Simulation summary

With HSE06, we obtain for rubidium beryllium phosphide (RbBeP) in No. 64 a calculated bandgap energy of 1.78 eV.